Computed values

HISS run on a-HfO₂/a-Al₂O₃ interface with a nearby oxygen vacancy, 3.0 Å from interface 1 in a-Al₂O₃, coordinated by 3 Al (remark: one site in one model; a metastable level in HSE06; not converged with the cell's size; the same calculation in HSE06 missed its lab check) finished: transition level above valence band of amorphous HfO2 (+1/0) = 4.72 eV
r2SCAN meta-GGA run on NbSi₂ (P6₂22), freestanding 0.97-nm-diameter nanowire oriented along the [10-10] direction, 42 atoms per unit cell, composition Nb₁₄Si₂₈ finished: share of the bulk's bonds lost in the ideal cut (bonds of up to 3.14 Å) = 23 %, share of undercoordinated atoms in the ideal cut = 71 %
HSE06 hybrid DFT run on ZrSiO4 (I41/amd), La on Zr's site next to P on Si's site, in its lowest form at each charge (remark: not checked against measurements) finished: change in formation energy at a hydrostatic volume change of -1.5% (charge -2, Fermi level at the valence band top) = 481 meV, change in formation energy at a hydrostatic volume change of +1.5% (charge -2, Fermi level at the valence band top) = -484 meV, change in formation energy at -2% biaxial strain in the (001) plane (charge -2, Fermi level at the valence band top) = 704 meV, change in formation energy at +2% biaxial strain in the (001) plane (charge -2, Fermi level at the valence band top) = -659 meV, change in formation energy at -1% strain under uniaxial stress along [100] in the most favourable orientation (charge -2, Fermi level at the valence band top) = 165 meV, change in formation energy at +1% strain under uniaxial stress along [100] in the most favourable orientation (charge -2, Fermi level at the valence band top) = -166 meV
DFT (PBEsol) run on hydroxylated monoclinic HfO2(-111), with 2.3 terminal OH and 2.3 bridging OH per nm², band of the antisymmetric Mo-O stretch of O bonded to Hf and Mo (one mode per cell) at the reacting site after the step O-MoO2Cl* + H2O → O-MoO2(OH)* + HCl (earlier: MoO2Cl2 binds at O-H and loses Cl as HCl), 1.3 nm² cell (remark: the product may have lower forms) finished: mean length of the stretching bonds = 1.793 Å
r2SCAN ΔSCF on r2SCAN+rVV10 geometries run on F–Si(100)(2×1) with one Si–F bond per dimer atom, surface F atom (bonded to Si, and to Zr of the adsorbate; level with the adsorbate-free surface's top heavy atom) beside reacted ZrCp(NMe2)3 (split into C9H17FN2Zr (with F from the slab, on F) and C2H6N (on Si)), at a coverage of 0.85/nm² (remark: its lab check passed, but had no case like this; other products may be lower) finished: core-level F 1s binding energy (from the vacuum level of the adsorbate-free surface, calibrated to one measured line) = 691.99 eV
transition-state theory on RPBE//r2SCAN+rVV10 run on clean InN(000-1) surface with indium adatoms in a (2×2) arrangement, reaction N2H4(g) → N2H3* + H* (dissociative adsorption; N2H3 goes to the In adatom and H to the N rest atom) at an adatom and the nearest rest atom (bare In and bare N), A = 1.30 nm² per surface cell (remark: r2SCAN+rVV10 missed its lab check on barriers) finished: log10 of the rate constant of crossing the barrier in s⁻¹ (from the adsorbed state, 400 °C) = 11.6, log10 of the rate constant of crossing the barrier in s⁻¹ (from the adsorbed state, 550 °C) = 11.8, log10 of the rate constant of crossing the barrier in s⁻¹ (from the adsorbed state, 700 °C) = 12.0
r2SCAN with a full core hole run on amorphous In-Ga-Zn oxide (In:Ga:Zn = 3:2:1), O atom (neighbours In at 2.06 Å (which has 6 O), In at 2.12 Å (5 O), In at 2.13 Å (6 O), In at 2.18 Å (6 O)), defect-free, quenched sample 1, 1 eV broadening, energy scale calibrated to ZnO's measured peak (remark: not checked against measurements; a learned potential made the glass) finished: peak cross-section of the O K-edge absorption (1st of 3 peaks) = 0.58 Mb, peak cross-section of the O K-edge absorption (2nd of 3 peaks) = 1.11 Mb, peak cross-section of the O K-edge absorption (3rd of 3 peaks) = 0.88 Mb
G0W0@ωB97X-D3(BJ)//ωB97X-D3(BJ) run on gaseous Ti(tBu)Cl3, name: (tert-butyl)trichlorotitanium (remark: not checked against measurements) finished: binding energy of occupied level 13 (counted from the highest, with levels of like energy grouped) = 18.5 eV, binding energy of occupied level 14 (counted from the highest, with levels of like energy grouped) = 22.9 eV, binding energy of occupied level 15 (counted from the highest, with levels of like energy grouped) = 24.3 eV, binding energy of occupied level 16 (counted from the highest, with levels of like energy grouped) = 24.7 eV, binding energy of occupied level 17 (counted from the highest, with levels of like energy grouped) = 25.7 eV
HSE06 on r2SCAN geometries run on hexagonal wurtzite CdSe (P6₃mc) containing 4.9×10²⁰ Br per cm³ on Se sites, 2.78% of them, ordered neutral dopants, r2SCAN+rVV10 lattice parameters of the pristine host, spin-orbit coupling neglected (remark: this method missed its lab check) finished: calculated change in the band gap on doping (between the host-like band edges) = -0.056 eV
ωB97X-D3(BJ) run on gaseous Ru(SiClF2)Cl(CO)3 finished: dipole moment = 3.02 D
RPBE//rev-vdW-DF2 run on SiH₄(ads) → SiH₃(ads) + H(ads) on NiSi₂(111) (Si termination, Si precoverage 15.6 nm⁻²), in-plane cell area 1.15 nm² (remark: the reactant is unbound in this method, so this means little) finished: activation barrier from the adsorbed reactant = 0.99 eV
r2SCAN+rVV10 run on amorphous Si₄₄O₆₆ (SiOₓ, x = 1.5), reaction Si-O + H2 → Si-H + H-O of one molecule with one Si-O bond, lowest value found among bonds of this type (remark: barely checked against measurements; the glass is a bond-switching model; probably about 0.2 eV too low, to judge by coupled cluster on molecules) finished: transition-state energy (relative to the free gas and the empty glass) = 1.81 eV
HSE06 on r2SCAN geometries run on amorphous phase of In-Ga-Zn-O with 2:1:3 cation stoichiometry, H atom (of a hydroxyl; nearest O at 0.984 and 1.91 Å; its O has Zn at 2.10 Å (which has 4 O), In at 2.24 Å (6 O), In at 2.30 Å (6 O)) at interstitial H (charge +1; as a hydroxyl; nearest metals Zn at 2.4 Å, Zn at 2.4 Å, In at 2.5 Å, In at 2.6 Å and In at 2.7 Å) (remark: such values missed their lab check, which had only other elements; a learned potential made the glass) finished: quadrupole coupling C_Q of ²H = 0.241 MHz, field-gradient asymmetry η = 0.07
RPBE ΔSCF on r2SCAN+rVV10 geometries run on pristine Cu(100), C atom (bonded to 3 H and C) of intact adsorbed acetic acid, at a coverage of 0.99/nm² (remark: the hole is probably overscreened in this small cell; a charge-transfer final state, so the main line may lie higher) finished: core-level C 1s binding energy (from the Fermi level, calibrated to one measured line) = 286.27 eV
r2SCAN+rVV10 run on single Mg adatom on the Ta(100) surface finished: distance to the nearest Ta atom (at its lowest site) = 3.01 Å, height above the clean surface's outermost atom (at its lowest site) = 1.84 Å, Bader charge (at its lowest site) = 0.92 e, magnitude of its Hirshfeld spin moment (at its lowest site) = 0.00 μB
one-shot HSE06 on r2SCAN+rVV10 orbitals and geometries run on unsupported (-111) nanosheet comprising 6 cationic layers of m-Hf₀.₅Zr₀.₅O₂ (P21/c), alternate hafnium and zirconium planes, bare faces, 1 beryllium in place of hafnium and 1 oxygen vacancy per 44 Å² cell, dopants in the first cation layer from the surface (remark: not checked against measurements) finished: solution energy (taking up wurtzite BeO and giving off monoclinic HfO2) = 1.000 eV per Be
r2SCAN meta-GGA run on zinc-blende AlAs (F-43m), vacancy of As next to interstitial H, charge 0, C2v symmetry, atom: the defect's H, with 2 Al as neighbours (remark: the cell may be too small; may depend on the cell's size and k-points) finished: bond angle Al-H-Al = 165 degrees
DD-PBE0 on HSE06 geometries run on hexagonal GaN, Ca_{Ga}–Mg_{Ga} pair, charge 0, spin 1, about C1 symmetry, nucleus: Ga with 4 N at 1.92 to 1.96 Å, 4.02 Å from the atom with the most spin finished: quadrupole coupling eQVzz/h of ⁶⁹Ga = 19.5 MHz, net spin on the atom (in its Voronoi cell) = -0.007 electrons
r2SCAN on HSE06 geometries run on 2H-AlN, Ca_{Al}–Si_{Al} pair, charge +1, spin 1/2, about C1 symmetry, nucleus: N with 3 Al at 1.90 to 1.94 Å and 1 Ca at 2.22 Å, with the most spin finished: quadrupole coupling eQVzz/h of ¹⁴N = 4.58 MHz, net spin on the atom (in its Voronoi cell) = 0.691 electrons
RPBE run on Ta at the coincidence-site interface joining Cu(001) to TiN(001), 1 solute per 0.83 nm², 13:9 surface unit cell match, twist angle 33.7°, TiN strain 1.5% and 1.5% (remark: not checked against measurements; an idealized interface, with no sites tried inside the TiN) finished: segregation energy from a substitutional site in bulk Cu (negative if bound) (most stable site) = -1.42 eV
r2SCAN+rVV10 run on α-cristobalite SiO2(101) with 4.9 single silanols per nm², reaction O-H* + SnMe4 → O-SnMe3* + CH4 (first ligand exchange), 1.63 nm² cell (remark: not checked against measurements) finished: adsorption energy before reaction (negative if bound) = -0.50 eV, reaction energy (from the separated reactants to the separated products) = -1.30 eV, reaction energy (from the separated reactants to the adsorbed products, before desorption) = -1.46 eV, desorption energy of the gaseous product = 0.17 eV
HSE06 hybrid DFT run on Si substituting for Ga near the Si₃N₄/Al₀.₂₅Ga₀.₇₅N interfaces on both polar faces, distance into Al₀.₂₅Ga₀.₇₅N from interface 1 of 5.8 Å, interface 1 being the metal-polar (0001) face of Al₀.₂₅Ga₀.₇₅N against Si₃N₄, neighbours 4 N (remark: one site in one model; shallow levels aren't counted) finished: stable charge across the gap of Al0.25Ga0.75N = 1 e
rev-vdW-DF2 run on ZrCp2Cl adsorbed on Al-terminated D023-ZrAl3(110) (remark: some starts fell apart, so it may be short-lived) finished: shortest bond from adsorbate Zr to surface Al = 2.94 Å, shortest bond from adsorbate Cl to surface Al = 2.47 Å, longest Zr-C bond length within the adsorbate = 2.52 Å, longest C-C bond length within the adsorbate = 1.43 Å, Zr-Cl bond length within the adsorbate = 2.53 Å
r2SCAN on HSE06 geometries run on InGaZnO₄ (P2/m), Zn_{Ga}–V_{O} pair, Ga and Zn ordered in rows, charge 0, spin 1/2, on the O site with 2 Ga and 2 Zn at a mean 1.99 Å, about Cs symmetry, nucleus: In with 6 O at 2.15 to 2.23 Å, 3.56 Å from the atom with the most spin, mean of 2 alike (remark: this charge is never the stable one) finished: quadrupole coupling eQVzz/h of ¹¹⁵In = 176 MHz, net spin on the atom (in its Voronoi cell) = 0.003 electrons